First-principles data

rev-vdW-DF2 on r²SCAN+rVV10 geometries predicts that one Kr atom in amorphous SiBCN (hydrogen content 8 at.%, cell composition Si28B24N54C8H10) (at the bottleneck in one glass model, encircled by 3 Si, 4 B, 1 C and 6 N atoms, centred 1.44 Å from the closest atom of the undistorted host, tightest contact 2.46 Å from guest Kr to host H) (remark: not checked against measurements; the glass is a bond-switching model; bonds of the glass change) has an E_a for permeation (highest transition state on the easiest route through the glass vs. the free gas) of 3.41 eV and a percolation barrier for diffusion through the glass, measured from the deepest site of 3.85 eV. rev-vdW-DF2 predicts that cyclo[CH2CHCHCHCHCH] adsorbed on Si-terminated C49-TiSi2(021) (axes a < c < b) (remark: this method missed its lab check; the surface itself rearranges) has a ΔE_f [CH4(g)/H2(g) reference] of 5.55 eV. ωB97X-D3(BJ) gives the reactant complex of the gas-phase abstraction Al(CH3)3 + H → Al(CH2)(CH3)2 + H2 (doublet) a r(C–H) of the scissile bond of 1.09 Å, a MBO of the C–H bond that breaks in the reaction of 0.95, an internuclear distance R(H–H) of the bond created by the reaction of 3.02 Å and a Mayer bond index for the H-H bond formed by the reaction of 0.00. CCSD(T)//ωB97X-D3(BJ) predicts that the reaction VO2Br(g) + e⁻ → VOBr⁺(g) + O⁻(g) + e⁻ (remark: not checked against measurements; some of this molecule's thresholds have a large triples correction) has a thermodynamic threshold energy at 0 K of 13.00 eV. a collision-limit estimate on CCSD(T)//PBE0-D3(BJ) predicts that the gas-phase reaction Ru(C4H6)(CO)3 → Ru(CO)3 + butadiene (C4H6: butadiene) (remark: not checked against measurements) has a log10 of the upper limit to the high-pressure-limit rate constant (s⁻¹) at 200 °C of -10.5, a log10 of the upper limit to the high-pressure-limit rate constant (s⁻¹) at 300 °C of -5.1 and a log10 of the upper limit to the high-pressure-limit rate constant (s⁻¹) at 400 °C of -1.3. rev-vdW-DF2 gives the Si-terminated TiSi(210) slab with SiCl4 adsorbed (bulk axes b < c < a) (remark: this method missed its lab check) an energy of adsorption (negative = exothermic) of -0.57 eV and a formation energy E_f with respect to gaseous HCl, SiH4 and H2 of -3.72 eV. transition-state theory on rev-vdW-DF2//r²SCAN+rVV10 predicts that the reaction O-H* + HfCpCl3 → O-HfCl3* + CpH (HfCpCl3 = trichloro(cyclopentadienyl)hafnium) on β-phase Si3N4(0001) covered by 6.0 OH and 6.0 NH per nm² (10 Pa gas pressure, 1.50 nm² cell) (remark: this method missed its lab check on sticking probabilities; includes a surface proton's move; the slab has a lower form; with estimated vibrations) has a log10 of the net turnover frequency in s⁻¹ at 150 °C, neglecting competing reactions of -9.1, a log10 of the net turnover frequency in s⁻¹ at 250 °C, neglecting competing reactions of -7.8, a log10 of the net turnover frequency in s⁻¹ at 350 °C, neglecting competing reactions of -6.8 and a log10 of the net turnover frequency in s⁻¹ at 450 °C, neglecting competing reactions of -6.1. RPBE predicts that the Cr–vacancy pair in hcp elemental ruthenium (lowest-energy structure on the migration pathway) (remark: a rival form or path lies close; the same calculation in PBEsol missed its lab check) has a lowest principal elastic dipole moment (positive sign: defect expands the lattice) of -11.2 eV, an intermediate principal elastic dipole component (sign convention: positive = expansive) of -10.6 eV and an elastic dipole tensor, max. principal value (> 0 for expansion) of -10.6 eV. r²SCAN+rVV10 gives the reaction Si-O + H2O → Si-OH + H-O of one molecule with one Si-O bond in porous OSG (SiCOH) network of composition Si27C18O45H54 with three Si atoms for every two methyl groups (single reaction site picked for a low TS: breaking bond 1.61 Å, first shell of attacked Si 4 O, first shell of leaving O 2 Si, angle at leaving atom 148°) (remark: the glass is a bond-switching model) a zero-point vibrational energy correction for the pre-reactive complex with respect to the separated molecule and glass of 0.08 eV, a zero-point energy correction to the transition-state energy relative to the free gas and the empty glass of -0.01 eV and a ZPE(products) − ZPE(free reactant molecule) − ZPE(empty glass) of 0.11 eV. LAK gives Sc4NCl6 (Pbam, #55) (crystal structure from r2SCAN, cell edges c, a, b in order of increasing length) a ballistic-limit conductance per cross-sectional area, current crossing the (111) plane of 0.289 ×10¹⁵ S/m². r²SCAN + spin-orbit coupling + Boltzmann transport with a constant mean free path predicts that cubic Laves phase Al2Lu (Fd-3m, #227) (r2SCAN lattice parameters and atomic positions) (remark: the same calculation in r2SCAN missed its lab check) has an ordinary Hall coefficient R_0 in the weak-field limit at 295 K (negative for electron-like carriers) of 2.94 ×10⁻¹⁰ m³/C. r²SCAN+rVV10 gives the ligand transfer F* + Si(CH3)4 → CH3* + SiF(CH3)3, which hands CH3 to a top Al atom (originally bonded to 2 O and 2 F) on am-Al2O3 with 7.2 F per nm² of surface (1.11 nm² supercell) (remark: one patch of a glass that a learned potential made; the product has a lower form; the surface is metastable, as it has a lower form) a d(C–Al) of the new bond in the product of 1.94 Å. ωB97M-V//ωB97X-D3(BJ) gives the TiI4·(CH3)3CNH2 adduct preceding gas-phase protolysis to Ti((CH3)3CNH)I3 and HI (calculated as a singlet) (remark: not checked against measurements) a H_rel (298 K, separated reactants as zero) of -56.6 kJ/mol. PBE0-D3(BJ)//ωB97X-D3(BJ) gives the gas-phase dissociative electron attachment e⁻ + SiF2(NHtBu) → SiF(NHtBu)⁻ + F (remark: not checked against measurements) a thermodynamic threshold energy at 0 K of 4.68 eV. r2SCAN predicts that a Zn atom (neighbours O at 1.94, 1.99, 2.02 and 2.05 Å; nearest metal Ga at 3.07 Å; 3.26 Å from the defect) at an O vacancy (charge +1; the missing O was bonded to 2 In and 1 Ga; nearest metals In at 2.0 Å, Ga at 2.0 Å, In at 2.7 Å, Ga at 2.9 Å and Zn at 3.3 Å) in underdense amorphous InGaZnO4 of density 5.53 g/cm³ (remark: a learned potential made the glass; this form is never the stable one in HSE06) has a s-orbital spin population in the atom's PAW sphere of -0.002 electrons, a spin-up minus spin-down p occupancy of the atom's PAW sphere of -0.001 electrons and a d-projected spin population within the atomic PAW sphere of 0.002 electrons. a collision-limit estimate on ωB97M-V//PBE0-D3(BJ) predicts that the gas-phase reaction Ti(NMe2)3(OiPr) → Ti(NMe2)2(OiPr) + NMe2 (remark: not checked against measurements; unsure, as CCSD(T) disagrees) has a log10 of the upper limit to the high-pressure-limit rate constant (s⁻¹) at 200 °C of -13.6, a log10 of the upper limit to the high-pressure-limit rate constant (s⁻¹) at 300 °C of -7.7 and a log10 of the upper limit to the high-pressure-limit rate constant (s⁻¹) at 400 °C of -3.6. HSE06 (relaxed in HSE06) predicts that missing oxygen atom in amorphous In-Zn oxide with an In-to-Zn atomic ratio of 1:1 (N = 162 atoms, sample 7, E_F − E_CBM = 0, with respect to ½O2) (remark: a learned potential made the glass; not checked against measurements; corrected for the glass's own relaxation) has an E_f + E_m (lowest formation energy, long-range migration barrier), q = +2 of 2.81 eV. LAK on r²SCAN geometries gives an H atom (of a hydroxyl; nearest O at 0.975 and 2.00 Å; its O has Zn at 2.09 Å (which has 4 O), In at 2.32 Å (5 O)) at an O vacancy holding two H (charge +2; as one H on metal and a hydroxyl; the missing O was bonded to 3 In and 1 Zn; nearest metals Zn at 1.9 Å, In at 2.0 Å, In at 2.3 Å, In at 2.9 Å and Zn at 3.7 Å) in amorphous In-Ga-Zn oxide (In:Ga:Zn = 1:1:2) (remark: such values missed their lab check, which had only other elements; a learned potential made the glass) a quadrupolar coupling C_Q(²H) of 0.273 MHz and an electric field gradient asymmetry parameter of 0.03. PBEsol predicts that the band of the O-H stretch of hydrogen-bonded OH bonded to Si (one mode per cell) at the reacting site before the step O-H* + Si(nPr)(OMe)3 → O-Si(nPr)(OMe)2* + MeOH on amorphous SiO2 with a surface OH density of 4.1 nm⁻² (1.5 nm² surface cell) (remark: one small patch, and a learned potential made the glass) has a mean bond distance of the stretching bonds of 0.991 Å. PBEsol gives P42/nmc tetragonal Hf0.5Zr0.5O2 containing 37.5% tin on the metal sites (unstressed, disorder represented by a single Sn12Hf10Zr10O64 quasirandom cell) (remark: the same calculation in r2SCAN+rVV10 missed its lab check; the cell is held, and may deform if free; linear only in small fields) a ⟨ε^S⟩, static relative permittivity of 55.1, a lowest principal static dielectric constant at constant strain of 16.7, an intermediate principal static dielectric constant at constant strain of 56.5 and a highest principal static k value at fixed strain of 92.1. ωB97X-D3(BJ) predicts that gaseous CFBr2 (name: dibromofluoromethyl radical) has a r(C-F) of 1.325 Å, a distance from central C to ligand Br of 1.871 Å, a bond angle ∠(Br–C–Br) of 118 ° and a Br-C-F bond angle of 114 °. r²SCAN+rVV10 gives a neutral B atom on Si's site in hydrogen-covered 4H-SiC(11-20) (1.07 nm² supercell) a Bader charge of the B atom (in the top atomic layer) of 1.86 e, a Bader charge of the B atom (in the third atomic layer) of 1.72 e, a Bader charge of the B atom (in the fourth atomic layer) of 1.72 e, a Bader charge of the B atom (in the fifth atomic layer) of 1.72 e and a Bader charge of the B atom (in the top atomic layer, without that site's H) of 1.98 e. r²SCAN+rVV10 predicts that an isolated slab with 4 metal-atom layers built from bulk antipolar Pbca ZrO2 in the (010) orientation (Miller indices referred to a 10.1 × 5.3 × 5.1 Å cell, clean surface) (remark: not checked against measurements) has a surface stress component parallel to the 5.08 Å lattice vector (positive = tensile) of -2.21 N/m, a surface stress f_⊥ (perpendicular to the 5.08 Å cell edge, positive for tension) of -4.42 N/m and a shear surface stress along the 5.08 Å cell edge (absolute value) of 0.00 N/m. rev-vdW-DF2//r²SCAN+rVV10 gives the reaction C5H13O3Si* + H2O → C5H14O3Si + OH* at a full inhibitor layer of trimethoxy(propyl)silane (bound by Si(nPr)(OMe)3 + H* → SiC5H13O2* + CH4O; 1.6 per nm²) on a-Ta2O5 (4.7 OH/nm²) (surface cell area 1.27 nm²) (remark: r2SCAN+rVV10 missed its lab check on layers' densities and losses; one patch of a glass that a learned potential made; the slab has a lower form) a barrier height measured from the adsorbed state of 1.07 eV, an energy of the transition state with respect to the separated reactants of 0.57 eV, an E(adsorbed products) − E(separated reactants) of -0.05 eV, an overall energy change of reaction from isolated reactants to isolated products of 1.34 eV and a desorption energy E_des of the gas-phase product of 1.39 eV. B2GP-PLYP-D3(BJ)//ωB97X-D3(BJ) gives the gas-phase ion-pair formation e⁻ + GeCl(NMe2)2 → GeCl(NMe2)⁺ + NMe2⁻ + e⁻ (remark: not checked against measurements) a thermodynamic threshold energy at 0 K of 8.90 eV. transition-state theory on ωB97M-V//r²SCAN+rVV10 (no better than guessing on published processes) gives the initial uptake of Si2H6 with no inhibitor on Si0.5Ge0.5(100)-(2×1), with one H on each dimer atom versus amorphous SiO2 with 4.1 OH per nm² (precursor partial pressure 10 Pa) (remark: r2SCAN+rVV10 missed its lab check on sticking probabilities; first steps on ideal surfaces, not a film's selectivity; one patch of a glass that a learned potential made; the slab has a lower form; this approach missed its lab check on selectivity) a log10 of the uptake rate on H-terminated SiGe over that on SiO2 (400 °C) of -2.5, a log10 of the uptake rate on H-terminated SiGe over that on SiO2 (500 °C) of -1.9 and a log10 of the uptake rate on H-terminated SiGe over that on SiO2 (600 °C) of -2.0. HSE06 on r²SCAN geometries predicts that a Ga atom (bonded to 4 O; 3.03 Å from the defect) at interstitial H (charge -1; as H on metal; nearest metals Ga at 1.6 Å, Ga at 2.4 Å, Ga at 2.9 Å, Ga at 3.0 Å and Zn at 3.1 Å) in a-Ga-Zn-O (cation ratio Ga:Zn = 5:1) (remark: such values missed their lab check; a learned potential made the glass; usually not the lowest form at this charge) has a quadrupole interaction constant C_Q of the ⁷¹Ga nucleus of 17.6 MHz. r²SCAN+rVV10 predicts that a gain peak (mostly the O-H stretch of weakly hydrogen-bonded OH bonded to two Hf) in the infrared difference spectrum (after less before, reacting groups only, field normal to the surface, 20 cm-1 line width) of the step O-H* + HfCl4 → O-HfCl3* + HCl on hydroxylated monoclinic HfO2(001) slab carrying 7.6 bridging OH groups per square nanometer (1.1 nm² surface cell) (remark: such values missed their lab check in r2SCAN+rVV10; the product may have lower forms) has a harmonic wavenumber of 3746 1/cm. PBEsol gives the Σ3 (110) twist grain boundary in fcc Rh (remark: the same calculation in r2SCAN missed its lab check) a grain boundary formation energy of 1.370 J/m². PBEsol + Boltzmann transport with a constant mean free path gives SrZn5 (P6/mmm, #191) (r2SCAN lattice parameters and atomic positions) (remark: the same calculation in r2SCAN missed its lab check) a low-field Hall coefficient R_0 for H ∥ a at T = 295 K of 1.60 ×10⁻¹⁰ m³/C, an initial slope dρ_H/dB of the ordinary Hall resistivity at 295 K for B ∥ c (negative if electron-like) of 0.025 ×10⁻¹⁰ m³/C and an orientationally averaged weak-field ordinary Hall coefficient at 295 K of 1.08 ×10⁻¹⁰ m³/C. PBEsol gives C atoms dispersed at random in the lattice interstices of wolfram (Im-3m, #229) (defect-to-lattice-site ratio 12.0:100) a typical d_NN(C–C) of 3.61 Å, a typical nearest-neighbor distance from C to W of 1.97 Å and a typical d_NN(W–W) of 2.64 Å. r2SCAN gives a Zn atom (bonded to 4 O; 3.02 Å from the defect) at an O vacancy holding one H (charge +1; as H on metal; the missing O was bonded to 2 Ga and 2 Zn; nearest metals Zn at 1.8 Å, Zn at 2.0 Å, Ga at 2.5 Å, Zn at 3.0 Å and Ga at 3.0 Å) in amorphous Ga-Zn oxide (Ga:Zn = 1:1) (remark: not checked against measurements; a learned potential made the glass; without the cell's charged background, about 0.2 eV higher per unit of positive charge; with the core hole its sign may differ) an initial-state contribution to the Zn 1s binding energy shift from the average over Zn atoms in the defect-free film of -0.18 eV and an initial-state Zn 1s core-level shift (CLS) from the same atom's binding energy in the pristine structure of -0.03 eV.